{"formula": "Si2CGe", "sg": "P3m1", "case": "neutral Si-on-C antisite (site 2 of 2), 32-atom cell, from the pure elements", "xc": "r²SCAN", "remark": "doubtful: it includes the strain energy of another functional's geometry", "formation energy [eV]": -0.20}
{"formula": "Ga₂AlPAs₂", "sg": "I-4m2", "case": "Va_Al⁰ defect, +2% biaxial epitaxial strain on (001) (ordered-phase indexing), 30-atom simulation cell, elemental phases as reference", "xc": "GGA-PBE", "formation energy [eV]": 3.92}
{"formula": "CdZnS₂", "sg": "P6₃mc", "case": "Sᵢ⁰ defect, 32-atom supercell, referenced to the pure elements", "xc": "BLYP+D3(BJ)", "formation energy [eV]": 1.23}
{"formula": "CuPt-ordered InAlP₂", "case": "Liᵢ⁰ defect, 28-atom supercell, referenced to the pure elements", "xc": "PBE+D3(BJ)", "remark": "doubtful: it includes the strain energy of another functional's geometry", "formation energy [eV]": 0.05}
{"formula": "InYAl₂N₄", "sg": "P-42m", "case": "Al_Y⁰ defect, 32-atom supercell, referenced to the pure elements", "xc": "GGA-PBEsol", "formation energy [eV]": -0.23}
{"formula": "Si₄GeSn₃", "sg": "R3m", "case": "Sn_Si⁰ defect (next to 4 Si), 32-atom supercell, referenced to the pure elements", "xc": "GGA-PBEsol", "formation energy [eV]": 0.02}
{"formula": "AgAl₅S₈", "sg": "F-43m", "case": "Va_S⁰ defect (next to 4 Al), 28-atom supercell, referenced to the pure elements", "xc": "vdW-DF-cx", "remark": "doubtful: it includes the strain energy of another functional's geometry", "formation energy [eV]": 4.06}
{"formula": "Ni", "sg": "R-3m", "case": "Va_Ni⁰ defect, in-plane strain: +1.6% biaxial, plane: (111), cell size: 27 atoms, μi = μi(pure element)", "xc": "PET-OMat-S (machine-learned potential)", "formation energy [eV]": 1.68, "experiment": "Ni (Fm-3m): vacancy formation energy 1.73 eV (monovacancy, trapping model analysis, positron annihilation)"}
{"formula": "RbTlTe", "sg": "Pnma", "case": "Tlᵢ⁰ defect, 24-atom supercell, referenced to the pure elements", "xc": "GGA-PBEsol", "formation energy [eV]": 1.08}
{"formula": "In₃Te₄", "sg": "Fd-3m", "case": "Va_In⁰ defect (4-fold site), 28-atom cell, In-rich growth conditions", "xc": "r2SCAN+D3(BJ)-ATM", "remark": "doubtful: it includes the strain energy of another functional's geometry", "formation energy [eV]": 0.06}
{"formula": "Sn₂SiGe₃", "sg": "P3m1", "case": "Geᵢ⁰ defect, 24-atom supercell, referenced to the pure elements", "xc": "SevenNet-0 (machine-learned potential)", "formation energy [eV]": 1.41}
{"formula": "In₂GaAlN₄", "sg": "Pm", "case": "Gaᵢ⁰ defect, 32-atom supercell, referenced to the pure elements", "xc": "GGA-PBE", "formation energy [eV]": 4.91}
{"formula": "SnGeSiN₄", "sg": "Pm", "case": "Ge_Sn⁰ defect (site 1 of 2), 28-atom supercell, referenced to the pure elements", "xc": "vdW-DF-cx", "remark": "doubtful: it includes the strain energy of another functional's geometry", "formation energy [eV]": -1.41}
{"formula": "K₂TaNbO₆", "sg": "Fm-3m", "case": "Va_K⁰ defect, 40-atom supercell, referenced to the pure elements", "xc": "r²SCAN", "formation energy [eV]": 4.84}
{"formula": "Ta₅As₄", "sg": "I4/m", "case": "Va_Ta⁰ defect (12-fold site), 27-atom cell, As-rich growth conditions", "xc": "GGA-PBE", "remark": "doubtful: it includes the strain energy of another functional's geometry", "formation energy [eV]": 1.81}
{"formula": "TiTaSi₄", "sg": "F222", "case": "Va_Ti⁰ defect, 48-atom supercell, referenced to the pure elements", "xc": "SevenNet-l3i5 (machine-learned potential)", "formation energy [eV]": 3.34}